Calculated properties

| formula | system | theory | remark | net growth per cycle (GPC) of Ir at 300 °C [atoms/nm²] | net growth per cycle (GPC) of Ir at 400 °C [atoms/nm²] |
|---|---|---|---|---|---|
| thermal-mode ALD Ir on Ir(111) (precursor: Ir(CH2CHCH2)(CO)3, co-reactant: N2O) | doses: 10 Pa for 2 s then 100 Pa for 10 s, with 5 s purges | a mean-field microkinetic model on RPBE//rev-vdW-DF2 (worse than guessing on published processes) | this model missed its lab check; the model has no sink for the precursor's carbon, so any that stays limits growth; unlimited, CVD-like growth from an endless supply of gas, with solid C favoured | 58 | 1900 |